First-principles data

## Gd3CoAlS7 (P63), neutral S vacancy (site 3 of 3), 24-atom cell
HISS results
computed width of the largest electronic gap close to E$_{F}$: 1.619 eV
computed energy separation between the highest filled and lowest empty states: 1.619 eV
total spin moment m$_{s}$ of the cell: 46 μB
largest local spin magnetic moment μ$_{spin}$: 7.018 μB

## Ga$_{2}$S$_{2}$Se (I4$_{1}$md), neutral S monovacancy (V$_\text{S}$), 40-atom simulation cell
GW (G0W0 from r2SCAN) results
computed width of the largest electronic gap close to E$_{F}$: 3.342 eV
computed energy separation between the highest filled and lowest empty states: 3.342 eV

## Mg2BrI3 (Pm), neutral I vacancy (site 1 of 3), 24-atom cell
HSE12 results
computed width of the largest electronic gap close to E$_{F}$: 2.275 eV
computed energy separation between the highest filled and lowest empty states: 1.465 eV
total spin moment m$_{s}$ of the cell: 1 μB
largest local spin magnetic moment μ$_{spin}$: 0.043 μB

## mercury platinum chloride HgPtCl$_{6}$ (C2/m), nanosheet, 1L
r2SCAN+D3(BJ) results
cleaving energy: 0.24 J m⁻²

## HfZrS$_{2}$Se$_{2}$ (Cm), nanosheet, 3-layer
rVV10 results
cleaving energy: 0.41 J m⁻²

## hafnium tantalum niobium carbide HfTa$_{2}$Nb$_{2}$C$_{5}$ (C2/m)
MACE-MPA-0 (machine-learned potential) results
volume: 11.5 Å³/atom

## indium aluminum arsenide In$_{5}$AlAs$_{6}$ (P31m), (10$\bar{1}$0) face, 19.1 Å thick film
PBEsol results
surface energy σ: 0.50 J m⁻²

## copper titanium germanide CuTiGe (Pnma), (010) face, 7.6 Å thick film
r²SCAN results
surface energy σ: 1.90 J m⁻²

## GaAl$_{3}$PSb$_{3}$ (11$\bar{2}$0) surface (R3m), 8.5 Å thick film
LDA results
E$_{vac}$ − E$_{CBM}$: 4.23 eV

## thallium copper bismuth chloride TlCuBiCl$_{6}$ (C2), (100) face, 10.4 Å thick film
HSE06 results
computed E$_{g}$: 2.09 eV

## TaRu$_{3}$Co$_{2}$Al$_{4}$ intermetallic (Amm2)
PBEsol results
volume: 13.1 Å³/atom

## HgTeCl (P$\bar{1}$), nanosheet, 3-layer
LDA results
electron band mass: 0.18 m0

## hexagonal YGaO$_{3}$ (P6$_{3}$cm), Hf incorporated on the Y sublattice (Hf$_\text{Y}$) (site 1 of 2), 1/6 substitution
PBEsol results
substitutional energy: 1.16 eV

## In$_{2}$STe$_{2}$ (Fdd2), neutral Te monovacancy (V$_\text{Te}$), relative to the pure elements, supercell of 30 atoms
r2SCAN+D3(BJ) results
remark: doubtful: it includes the strain energy of another functional's geometry
ΔE$_{f}$: 1.44 eV

## lanthanum gallium nitride La$_{2}$GaN$_{3}$ (C2/c), (001) face, 17.8 Å thick film
MS-B86bl results
VBM depth below vacuum: 3.73 eV

## RhNiAl$_{2}$ intermetallic (P4/mmm)
r2SCAN+rVV10 results
formation energy from the elements: -0.86 eV per atom

## HfSbTe (100) surface (Immm), 7.7 Å thick film
AM05 results
electronic DOS in a window of about ±0.2 eV centered on the Fermi energy: 0.463 states/eV per atom

## strontium indium tin oxide SrIn$_{2}$SnO$_{6}$ (R3), Rb incorporated on the Sr sublattice (Rb$_\text{Sr}$), 1/4 substitution
B1WC results
computed width of the largest electronic gap close to E$_{F}$: 1.783 eV
computed energy separation between the highest filled and lowest empty states: 0.000 eV
total spin moment m$_{s}$ of the cell: 1 μB
largest local spin magnetic moment μ$_{spin}$: 0.147 μB

## CoCu3Al6 (P3m1), Hg substituting for Al (site 6 of 6), 1 in 18
PBEsol results
electronic DOS in a window of about ±0.4 eV centered on the Fermi energy: 0.217 states/eV per atom

## MgScRhPd intermetallic (F$\bar{4}$3m), (110) face, 11.2 Å thick film
HSE06 results
remark: doubtful: it includes the strain energy of another functional's geometry
surface energy σ: 1.44 J m⁻²

## PdCu3 (P63/mmc), neutral N interstitial, 24-atom cell
r²SCAN results
electronic DOS in a window of about ±0.4 eV centered on the Fermi energy: 0.318 states/eV per atom

## rubidium bismuth fluoride Rb$_{3}$BiF$_{6}$ (R3), neutral F monovacancy (V$_\text{F}$) (site 2 of 2), 30-atom simulation cell
vdW-DF results
total spin moment m$_{s}$ of the cell: 1 μB
largest local spin magnetic moment μ$_{spin}$: 0.589 μB

## CdInSbS (11$\bar{2}$0) surface (R3m), 11.0 Å thick film
HSE06 results
VBM depth below vacuum: 5.28 eV

## lead cadmium tin selenide Pb$_{2}$CdSnSe$_{4}$ (R3m)
PBEsol results
C$_{44}$: 30.46 GPa
Voigt-Reuss-Hill Poisson ratio ν$_{VRH}$: 0.320
longitudinal sound speed in the polycrystalline material: 3.445 km/s
polycrystalline transverse sound velocity: 1.774 km/s
Debye temperature from elastic wave velocities: 198.9 K

## Ti$_{2}$Al intermetallic, film with its surfaces parallel to the (010) planes, ~9 Å thick
r²SCAN results
electronic DOS in a window of about ±0.2 eV centered on the Fermi energy: 1.125 states/eV per atom

## Nb$_{2}$Mo$_{2}$S$_{3}$Se$_{5}$ (Cm), nanosheet, 2-layer
r2SCAN+D3(BJ) results
remark: doubtful
E$_{vac}$ − E$_{CBM}$: 5.77 eV

## Zr$_{3}$GeO$_{8}$ (P$\bar{4}$3m)
rigid-ion Morse (force field) results
bulk modulus K: 256 GPa

## yttrium palladium silicide YPd$_{2}$Si (P6$_{3}$/mmc)
r2SCAN+rVV10 results
electronic DOS in a window of about ±0.2 eV centered on the Fermi energy: 0.425 states/eV per atom

## ScO (R-3m)
r2SCAN+D3(BJ)-ATM results
volume: 14.1 Å³/atom

## Cd$_{4}$Sn$_{5}$GeO$_{16}$ (P$\bar{1}$), neutral O monovacancy (V$_\text{O}$) (site 8 of 8), relative to the pure elements, supercell of 26 atoms
HSE06 results
ΔE$_{f}$: 2.88 eV

## Sc$_{2}$SiSe (110) surface (Cmcm), 7.6 Å thick film
r2SCAN+SOC results
surface energy σ: 1.56 J m⁻²

## Ge$_{2}$STe (010) surface (P2$_{1}$/m), 4.0 Å thick film
HSE06 results
computed minimum vertical band gap: 1.094 eV